## Hf2SnSSe5 [Cm, #8], uniaxial [010] strain of +3%
PET-OMat-S+D3(BJ) (machine-learned potential) results
V/N: 24.8 A^3/atom

## Ba2CaTe3 [P-3m1]
r2SCAN0 results
computed E_g: 3.13 eV

## In2Al5As6Sb [R3m, #160], -1.5% equibiaxial strain in (0001)
r2SCAN results
remark: without LO-TO splitting
top zone-centre optical mode: 378 1/cm

## Cd5HgS6 [P31m]
mBEEF results
computed E_g: 1.54 eV

## Ta3In [P4/mmm, #123]
LDA results
D(E) averaged from about 0.2 eV below to about 0.2 eV above E_F: 0.535 states/eV per atom
⟨v_F⟩: 3.727 10⁵ m/s

## Mg4Zn3O7 [I4/mmm, #139], -3% equibiaxial strain in (001)
r2SCAN results
V/N: 9.2 A^3/atom

## Sc2GaP [Cmcm, #63]
HISS results
V/N: 19.4 A^3/atom

## LuHBr2 [P6_3/mmc, #194]
BEEF-vdW results
conduction-band effective mass: 0.85 m_e

## Ca2AuAg [P4/mmm, #123]
LDA results
D(E) averaged from about 0.2 eV below to about 0.2 eV above E_F: 0.644 states/eV per atom
⟨v_F⟩: 6.580 10⁵ m/s

## LiIn2SbTe2 [I-4m2], +1.5% biaxial strain in the (110) plane, other dimensions held
PBEsol+D3(BJ) results
E(ε) − E(0): 2.525 meV per atom
average in-plane stress (σ_xx + σ_yy)/2 (tensile > 0): 1.047 GPa

## Ba2ReH7 [Cm, #8]
HISS+SOC results
computed E_g (direct): 2.943 eV

## Sb4AlN5 [R3m, #160]
r2SCAN+D3(BJ) results
ΔH_f: 0.28 eV/atom

## ErMnCo4 [F-43m]
OFR2 results
V/N: 13.2 A^3/atom

## Na2HfF6 [P-31m]
HSE06+BSE results
binding energy of the first direct exciton: 3.463 eV
energy of the lowest optically active exciton: 6.905 eV
n(589 nm) with excitonic effects: 1.501

## Zn2STe [R3m, #160]
LC-ωPBE results
computed E_g (direct): 5.854 eV

## Nb5VMo2 [C2, #5]
r2SCAN results
softest optical mode frequency at q = 0 (negative if unstable): 150.8 1/cm

## LaNiCuGa [R3m, #160], +3% strain along [1-100], no Poisson relaxation
rev-vdW-DF2 results
D(E) averaged from about 0.2 eV below to about 0.2 eV above E_F: 0.713 states/eV per atom
⟨v_F⟩: 3.832 10⁵ m/s

## Y2Ag2SeS3 [Cm]
PET-OMAD-S (machine-learned potential) results
G_H: 21.55 GPa
Young's modulus (Voigt–Reuss–Hill average): 57.04 GPa
frequency of the highest optical mode at Γ in the computed cell: 281.9 1/cm
formation energy referenced to the C2/m phases of YAgS2 and YAgSe2: 3.543 meV per atom
Poisson's ratio (Hill): 0.324
longitudinal sound velocity v_l (polycrystalline): 4.025 km/s

## PtGaSi [P4/nmm, #129]
PBEsol results
ΔH_f: -0.58 eV/atom

## KNaHgTe2 [I-4m2, #119]
HSE12 results
computed E_g: 1.12 eV

## orthorhombic perovskite strontium zirconate [Pnma, #62], biaxially strained by +2% in the (001) plane, cell otherwise fixed
PBEsol results
remark: without LO-TO splitting
top zone-centre optical mode: 740 1/cm

## GaAl3PSb3 [Cm, #8]
PET-OMat-S (machine-learned potential) results
K_0: 53 GPa

## SrCdSn2O6 [R3]
HSE06 results
computed E_g (direct): 2.959 eV

## Zr2TaVN4 [P3m1]
HSE06 results
remark: doubtful: it includes the strain energy of another functional's geometry
ΔH_f: -1.37 eV/atom